- NiCo2Se4 (0 1 0) surface in C2/m, 7.1 Å thick layer: DFT-LDA electronic DOS in a window of about ±0.2 eV centered on the Fermi energy 0.812 states/eV per atom
- Sc3RuCo2Sn3 (10-10) surface in P-62m, 12.8 Å thick layer: DFT (PBEsol) electronic DOS in a window of about ±0.2 eV centered on the Fermi energy 0.702 states/eV per atom, degree of spin polarisation around E_F 0.75 %, largest local spin magnetic moment μ_spin 0.228 μ_B
- Nb3W3Mo2 in Immm: r2SCAN+D3(BJ)-ATM electronic DOS in a window of about ±0.2 eV centered on the Fermi energy 0.458 states/eV per atom
- NbRu4CuAl4 (0 1 0) surface in Amm2, 4.2 Å thick layer: BEEF-vdW electronic DOS in a window of about ±0.2 eV centered on the Fermi energy 0.712 states/eV per atom
- Ba2Pt6GaAs in R-3m: HSE06 hybrid DFT electronic DOS in a window of about ±0.2 eV centered on the Fermi energy 0.336 states/eV per atom
- LaRhSb2 in P4/nmm, (101) surface, 12.0 Å film: HSEsol electronic DOS in a window of about ±0.2 eV centered on the Fermi energy 0.393 states/eV per atom
- WPt2Ni2 in C2/m: HSEsol electronic DOS in a window of about ±0.2 eV centered on the Fermi energy 0.481 states/eV per atom
- NpCuPO in P4/nmm, (100) surface, 3.7 Å film: optPBE-vdW electronic DOS in a window of about ±0.2 eV centered on the Fermi energy 1.334 states/eV per atom, degree of spin polarisation around E_F 78.50 %, largest local spin magnetic moment μ_spin 3.302 μ_B
- HfAuCuIn, (110) thin film, film thickness ~9 Å: DFT (PBEsol) electronic DOS in a window of about ±0.2 eV centered on the Fermi energy 0.472 states/eV per atom
- YScAgZn in F-43m, (110) surface, 7.3 Å film: r2SCAN meta-GGA electronic DOS in a window of about ±0.2 eV centered on the Fermi energy 0.965 states/eV per atom
- Pd4Cu3Ga2 in P-3m1: HSE06 hybrid DFT electronic DOS in a window of about ±0.2 eV centered on the Fermi energy 0.164 states/eV per atom
- Y2Au2Bi (1 0 0) surface in P4/mbm, 3.9 Å thick layer: DFT (PBEsol) electronic DOS in a window of about ±0.2 eV centered on the Fermi energy 0.634 states/eV per atom
- V3C (0 1 0) surface in Cmcm, 12.6 Å thick layer: r2SCAN meta-GGA electronic DOS in a window of about ±0.2 eV centered on the Fermi energy 0.730 states/eV per atom
- TiTaW in P3m1: r2SCAN meta-GGA electronic DOS in a window of about ±0.2 eV centered on the Fermi energy 1.006 states/eV per atom, average Fermi velocity 3.485 10⁵ m/s
- Mn3N in P-6m2, (11-20) surface, 5.1 Å film: r2SCAN meta-GGA (remark: doubtful) electronic DOS in a window of about ±0.2 eV centered on the Fermi energy 0.391 states/eV per atom, degree of spin polarisation around E_F 41.75 %, largest local spin magnetic moment μ_spin 4.034 μ_B
- Mg4NbRh5 in P4/mmm: HSE12 electronic DOS in a window of about ±0.2 eV centered on the Fermi energy 0.284 states/eV per atom